Calculated properties

Crystal  Symmetry  Theory  Remark  Result
MnGeB₂O₆  No. 148  r²SCAN+U  -  net magnetization 0.0 μ_B/atom
Ti₂NdLiO₆  No. 26  r2SCAN meta-GGA  without LO-TO splitting  top zone-centre optical mode 816 1/cm